Calculated properties

crystal, symmetry, system, method, remark, result
ZnO, -, "Rh dopant on a Zn site, charge +1, spin 1, about C3v symmetry, nucleus: Rh with 5 O at 2.04 to 2.08 Å, part of the defect and with the most spin", DD-PBE0 on HSE06 geometries, "transition-metal guests' couplings missed their lab check; the orbital term is left out, and may be large", ¹⁰³Rh isotropic hyperfine coupling constant A_iso 55.0 MHz; anisotropic ¹⁰³Rh hyperfine constant b (A∥ = a + 2b) 24.7 MHz
polar o-phase (Pca21) Hf0.5Zr0.5O2 (001) film with 6 layers of metal ions and vacuum on both sides, -, "polar axis ∥ c, Hf–Zr alternating planes, 1×2 cell, 2(OH⁻ on +P face + H⁺ on −P face), 1 Zn on Hf and 1 V_O per 53 Å² cell, dopants at the +P surface, in its outermost cation layer", LDA on r2SCAN+rVV10 geometries, not checked against measurements; the doped film is only metastable; sensitive to the arrangement of H, doping-induced change in the vacuum level difference (positive polar surface minus negative polar surface) 0.06 eV
glassy As2Se3, -, "one He atom, min.-energy site, 1 cell, d(center–nearest atom) = 3.2 Å in pristine glass, min. contact d(He···As) = 3.24 Å", r2SCAN+rVV10, not checked against measurements; a learned potential made the glass, "dissolution energy (referenced to the free gas, negative if favorable) -0.01 eV; zero-point energy (ZPE) contribution to the energy of solution 0.02 eV"
Si2N2O, Cmc21, "Sc on Si's site, in its lowest form at each charge", r2SCAN, the supercell may bias an open shell's anisotropy; not checked against measurements, "minimum principal component of the elastic dipole tensor, charge state +1, Fermi level at the valence band maximum (positive for expansion) 3.0 eV; elastic dipole tensor, middle principal component, q = +1, EF at VBM, positive if the defect expands the lattice 13.0 eV; P_max(q = +1, EF = E_VBM), largest eigenvalue of the elastic dipole tensor (positive = expansion) 15.1 eV"
CH3CH2I* → CH2CH2I* + H* on Rh(111) precovered with 3.0 PF3/nm², -, simulation cell of 1.01 nm² in the surface plane, harmonic transition-state theory on rev-vdW-DF2, this method missed its lab check on clean surfaces' barriers; any barrier to entering the layer is left out; further bonds break past the saddle, "common logarithm of the reaction probability per surface collision from the gas phase at 300 °C, layer blocking not included 0.0"
ZrN, No. 225, [211] tensile deformation with full transverse and shear relaxation, r2SCAN, -, lateral strain normal to both the tensile axis and [01-1] at 1% elongation -0.3 %; lateral strain normal to both the tensile axis and [01-1] at 2.5% elongation -0.8 %; lateral strain normal to both the tensile axis and [01-1] at 5% elongation -1.5 %; lateral strain normal to both the tensile axis and [01-1] at 7.5% elongation -2.1 %; lateral strain normal to both the tensile axis and [01-1] at 10% elongation -2.7 %; lateral strain normal to both the tensile axis and [01-1] at 12.5% elongation -3.3 %
dissociation of adsorbed N2O into NO* and N* on Ru(0001) carrying 0.6 p-cymene per nm², -, "1.59 nm² cell, cymene: p-cymene", optB88-vdW//rev-vdW-DF2, not checked against measurements, ΔE of reaction with adsorbates at infinite separation -2.25 eV
HfZrO4, Pc, "Pt on Hf's site, polar orthorhombic phase, Hf and Zr in alternate (001) planes, charge -3, spin 1/2, about C1 symmetry, nucleus: O with 2 Zr at 2.05 to 2.19 Å and 1 Hf at 2.15 Å, 2.64 Å from the atom with the most spin", r2SCAN on HSE06 geometries, "this charge is never the stable one; the sign means little, as η is near 1", ¹⁷O nuclear quadrupole coupling e²Qq/h -1.30 MHz
product complex for the gas-phase protonolysis reaction RuO(OH)2F2 + H2O → RuO(OH)3F + HF, -, singlet state, ωB97X-D3(BJ), -, "S − ΣS(free reactants) at 298 K, 1 bar -137.5 J/(mol K); O···O separation in the additional bonding interaction between the two reactants 2.91 Å; Mayer bond order for the extra O-O bond linking the two reactants 0.13; sum of Hirshfeld atomic charges Σq over the fragment from reactant 1 0.03 e"
non-crystalline In–Ga–Zn oxide with [In]:[Ga]:[Zn] = 1:1:4, -, "O atom (of a hydroxyl; neighbours Zn at 2.03 Å (which has 4 O), Zn at 2.12 Å (5 O), In at 2.14 Å (5 O); H at 0.995 Å; 1.0 Å from the defect) at interstitial H (charge +1; as a hydroxyl; nearest metals Zn at 2.4 Å, Zn at 2.4 Å, Zn at 2.4 Å, Zn at 2.6 Å and In at 2.7 Å), broadened by 1 eV, energy scale aligned to the experimental peak of ZnO", r2SCAN with a full core hole, not checked against measurements; a learned potential made the glass; includes a lasting rearrangement of the glass, "σ_peak (O K-edge absorption, 1st of 3 peaks) 1.06 Mb; maximum cross-section σ_max of O K-edge absorption peak 2 of 3 1.21 Mb; peak absorption cross section σ_peak at the oxygen K edge (3rd peak out of 3) 0.42 Mb"
anatase TiO2, -, "Bi dopant on a Ti site, charge 0, spin 1/2, about D2d symmetry, nucleus: Bi with 6 O at 2.11 to 2.18 Å, part of the defect and with the most spin", PBEsol on HSE06 geometries, this charge is never the stable one; the isotropic part lacks core polarization, isotropic hyperfine constant a_iso of bismuth-209 23287 MHz; b for ²⁰⁹Bi (A∥ = a + 2b) -3.55 MHz
RhSi, No. 62, "vanadium dopant on a Si site, rich limits from the elemental reference phases or the onset of spontaneous vacancy formation, neglecting secondary compound phases", RPBE on r2SCAN geometries, not checked against measurements, heat of solution of bulk vanadium at the Rh-rich limit 0.46 eV; heat of solution of bulk vanadium at the Si-rich limit 2.04 eV
single manganese adatom at a close-packed step of Pt(100), -, -, PBEsol, the same calculation in r2SCAN+rVV10 missed its lab check on barriers, "upper-terrace diffusion barrier (hopping) 0.954 eV; hopping activation energy along the base of the step 0.650 eV; activation energy for hopping down over the step edge, starting at the upper edge 1.056 eV; Schwoebel barrier for hopping over the step edge (descent saddle less terrace saddle) 0.237 eV; Eex for descent of the step (from the upper edge) 0.921 eV; excess energy of the exchange-descent transition state over the terrace-diffusion transition state 0.102 eV"
AlN, -, "Zn dopant on an Al site paired with a vacancy on the N sublattice, charge -2, atom: N with 3 Al at 1.83 to 1.86 Å and 1 Zn at 2.08 Å, 2.1 Å from the defect", HSE06 ΔSCF on r2SCAN geometries, such values missed their lab check, ΔBE(N 1s) vs. defect-free bulk -1.78 eV
(allyl)(cyclopentadienyl)palladium adsorbed on bare Cu(111), -, "undissociated, 1.14 molecules/nm²", rev-vdW-DF2, "the same calculation in r2SCAN+rVV10 missed its lab check; partly dissociated, with a bond stretched by over 18%", ΔE_ads (negative means binding) -1.36 eV
m-ZrO2, -, "Si dopant on a Zr site paired with a vacancy on the O sublattice, charge -1, spin 1/2, on the O site with 3 Zr at a mean 2.09 Å, about C1 symmetry, nucleus: O with 3 Zr at 2.06 to 2.12 Å, 2.89 Å from the atom with the most spin", r2SCAN on HSE06 geometries, -, ¹⁷O nuclear quadrupole coupling e²Qq/h 0.95 MHz; Voronoi spin population of the atom 0.039 electrons
reaction Mo(PhMe)2* → Mo(PhMe)* + PhMe* on Mo(110) precovered with 1.1 PhMe per nm², -, simulation cell of 1.75 nm² in the surface plane, harmonic transition-state theory on RPBE//rev-vdW-DF2, "the barrier may be far too high, as the path may not begin at the reactant's lowest pose; the path may rise further; only an estimate, as no saddle converged; may be too fast, as any rise to the separated fragments isn't counted; the reactant is unbound in this method, so this means little", log10(kf/s⁻¹) at 200 °C 2.9; log10(kf/s⁻¹) at 300 °C 4.6; log10(kf/s⁻¹) at 400 °C 5.8
interstitial O atom beneath the PtSi(011) surface with Si termination, -, "with b < a < c, 5.1 O/nm² adsorbed layer (4 per cell), its most weakly bound atom at the lowest-energy site 2.37–4.73 Å deep, the rest of the layer staying on the surface", rev-vdW-DF2, "this method missed its lab check on pure metals; the layer reconstructs the surface, and other reconstructions may be lower; a host atom moved far off its site", energy relative to the adsorbed state O* 2.73 eV
CH2CNCH2 adsorbed on Al/Cu-terminated η2-CuAl (001) (b < c < a axis convention), -, -, rev-vdW-DF2, -, net Bader charge of the adsorbate -1.91 e; Δφ on adsorption at 1.23 nm² per adsorbate 0.04 eV; highest harmonic wavenumber of the adsorbate 3046 cm^-1
gaseous Ti(OtBu)3, -, name: tris(tert-butoxo)titanium, G0W0@ωB97X-D3(BJ)//ωB97X-D3(BJ), not checked against measurements, "binding energy of the occupied level numbered 7 from the HOMO, degenerate sets counted once 13.0 eV; binding energy of the occupied level numbered 8 from the HOMO, degenerate sets counted once 13.1 eV; binding energy of the occupied level numbered 9 from the HOMO, degenerate sets counted once 13.3 eV; binding energy of the occupied level numbered 10 from the HOMO, degenerate sets counted once 13.9 eV; binding energy of the occupied level numbered 11 from the HOMO, degenerate sets counted once 15.3 eV; binding energy of the occupied level numbered 12 from the HOMO, degenerate sets counted once 15.7 eV"
initially bare rutile GeO2(110) surface at HBr coverage of 2.8 nm⁻², -, "reaction HBr(g) → HBr(surface, split or whole), lateral cell area of 1.07 nm²", RPBE//r2SCAN+rVV10, not checked against measurements; sensitive to the slab's thickness, "cumulative average reaction energy up to this coverage, starting from zero -0.94 eV; mean reaction energy between 1.9 nm⁻² and this coverage -0.89 eV"
α-cristobalite SiO2(101) surface with 4.9 single silanol groups per nm², -, "O atom (in C2H7O3Si; bonded to C and Si; one of 2 alike) of the adsorbed product of the step O-Si(nPr)(OMe)2* + H2O → O-Si(OH)(OMe)2* + C3H8 (earlier: Si(nPr)(OMe)3 binds at O-H and loses OMe as MeOH), adsorbed at a surface density of 0.61 × 10¹⁴ per cm²", r2SCAN ΔSCF on r2SCAN+rVV10 geometries, not checked against measurements; the product may have lower forms, core-level O 1s binding-energy shift (relative to O bonded to C and Si in gaseous Si(nPr)(OMe)3) 0.43 eV
GaN, -, "Sc dopant on a Ga site paired with a vacancy on the Ga sublattice, charge -3, atom: Ga with 4 N at 1.84 to 2.00 Å, 3.1 Å from the defect", PBEsol ΔSCF on r2SCAN geometries, "such values missed their lab check, which had only other elements", ΔBE(Ga 2p) vs. defect-free bulk -1.35 eV
amorphous Ga-Zn-O with Ga:Zn = 5:1, -, "O atom (neighbours Ga at 1.85 Å (which has 4 O), Ga at 1.91 Å (5 O), Ga at 1.95 Å (5 O)), undefected host, quenched structure no. 5, broadening width 1 eV, energies corrected to reproduce the experimental peak in ZnO", LAK with a full core hole on r2SCAN geometries, not checked against measurements; a learned potential made the glass, "σ_peak (O K-edge absorption, 1st of 3 peaks) 1.46 Mb; maximum cross-section σ_max of O K-edge absorption peak 2 of 3 0.61 Mb; peak absorption cross section σ_peak at the oxygen K edge (3rd peak out of 3) 0.51 Mb"
"aqueous H3PO4 etching of the Si–O bond in Si(C(CH3)3)(OH)2-OSiH3, a cluster model of a low-κ film or silane monolayer", -, "3 extra explicit H2O, [etchant] = 1 M, associative pathway", ωB97M-V/C-PCM//B3LYP-D4, this method missed its lab check, "ΔG‡ at 25 °C (maximum rise in G from the reactants or any prior minimum) 103.2 kJ/mol; log10 k (Eyring, per bond, k in s⁻¹, 25 °C, 1 M etchant) -5.3"
amorphous La2Si2O7, -, "reaction La-O + H2 → La-H + H-O of one molecule with one La-O bond, at one 2.64 Å bond picked as typical, with the attacked La bonded to 8 O, and the leaving O to 1 Si and 3 La at angles of 94°, 98° and 113° to the bond, in the product", r2SCAN+rVV10, a learned potential made the glass; other bonds change too; the attacked bond doesn't fully break, La–O distance for the scissile bond (attacked to departing atom) 2.78 Å; distance from the molecule-derived attacking H to the attacked La site 2.37 Å; attacking hydrogen–transferred hydrogen separation 3.73 Å; O(leaving)–H(transferred) distance 1.03 Å
"2-atom platinum cluster on the (111) surface of silicon, each top Si atom capped by one H", -, "lowest-energy configuration found, surface reaction allowed", r2SCAN+rVV10, "it reacts with the surface, and a lower structure may well be missing", d_min to surface H 1.81 Å
monoclinic HfO2, No. 14, "Nb dopant on a Hf site paired with a native O interstitial, charge 0, spin 1/2, about C1 symmetry, nucleus: Nb with 7 O at 1.93 to 2.33 Å, part of the defect, 3.66 Å from the atom with the most spin", PBEsol on HSE06 geometries, not checked against measurements; this charge is never the stable one, ⁹³Nb quadrupole coupling constant e²Qq/h -72.6 MHz
one C atom on free-standing graphene with a single C vacancy, -, -, rev-vdW-DF2 on r2SCAN+rVV10 geometries, barely checked against measurements, energy of the deepest site relative to adsorption on the pristine sheet -14.14 eV
bare Ta(110) slab, -, "N atom (bonded to 5 Ta of the surface) of adsorbed atomic N, adsorbed at a surface density of 0.81 × 10¹⁴ per cm²", RPBE ΔSCF on r2SCAN+rVV10 geometries, -, "binding energy of the N 1s photoemission line (zero at the Fermi level, calibrated using one measured line) 397.19 eV"
MgO, Fm-3m, "interstitial He, in the lowest form on its migration path", r2SCAN, not checked against measurements, "elastic dipole P at charge 0, with Pij = P δij (positive for expansion of the host) 6.9 eV"
non-crystalline In–Ga–Zn oxide with [In]:[Ga]:[Zn] = 1:2:1, -, "O atom (bonded to 1 In, 2 Ga and 1 Zn; 2.70 Å from the defect) at an O vacancy holding two H (charge 0; as two H on metals; the missing O was bonded to 2 In, 1 Ga and 1 Zn; nearest metals Zn at 2.1 Å, In at 2.2 Å, Ga at 2.3 Å, In at 2.4 Å and In at 3.3 Å)", LAK on r2SCAN geometries, such values missed their lab check; a learned potential made the glass, C_Q(¹⁷O) -2.60 MHz